Simulation summary

compound	symmetry	method	volume [Å^3/atom]
V2PdO6	C2/c, no. 15	r2SCAN+U	13.9